Computed values

At the DFT-LDA level, Ti4CrWN6 [C2/m] (remark: doubtful: it includes the strain energy of another functional's geometry) shows an excess enthalpy over a mechanical mixture of Immm Ti₂CrN₃ and Immm Ti₂WN₃ of 3.054 meV/atom.